Calculated properties

Calculations on a Mn substitutional (MnTa) in Ta (No. 229) with GGA-PBEsol (remark: it's magnetic in only some functionals) yield a Mn defect site moment along the supercell's total magnetic moment of 0.00 μ_B.
Calculations on a Mn-for-Sc substitution (MnSc) in ScAl3 (No. 221) with RPBE yield a Mn defect site moment along the supercell's total magnetic moment of 3.15 μ_B.
With RPBE, we obtain for Mn on Cu's site in CuAl2 (I4/mcm) (remark: it's magnetic in only some functionals) a Mn defect site moment along the supercell's total magnetic moment of 2.26 μ_B.
Calculations on a Mn substitutional (MnRh) in Rh (No. 225) with GGA-PBEsol yield a Mn defect site moment along the supercell's total magnetic moment of 2.81 μ_B.